Computed values

[r2SCAN+rVV10] otherwise hydrogen-terminated Si(110) surface, band of the rock of SiH3 bonded to Si (2 modes per cell) at the reacting site after the step Si2H6(g) → Si2H5* + H* (at two bonded surface atoms (bare Ge and bare Ge)), simulation cell of 1.3 nm² (remark: not checked against measurements; this method's intensities are noisy on Si and Ge, and weak ones by twofold or more; the product may have lower forms): out-of-plane IR intensity per cell = 9.3 km/mol
[r2SCAN+rVV10] amorphous SiO2 with 4.1 OH per nm², band of the O-H stretch of hydrogen-bonded OH bonded to Si (the lower in wavenumber of 2 such; one mode per cell) at the reacting site before the step O-H* + SiMe3(NMe2) → O-SiMe2(NMe2)* + CH4, 1.5 nm² cell (remark: not checked against measurements; one small patch, and a learned potential made the glass): out-of-plane IR intensity per cell = 0.1 km/mol
[DFT (PBEsol)] (0001) face of beta-Si3N4 carrying 6.0 NH2 sites and 6.0 NH sites per nm², band of the antisymmetric N-H stretch of weakly hydrogen-bonded NH2 bonded to Si (one mode per cell) at the reacting site before the step N-H* + SiH2I2 → N-SiH2I* + HI, simulation cell of 1.5 nm² (remark: not checked against measurements): out-of-plane IR intensity per cell = 7.8 km/mol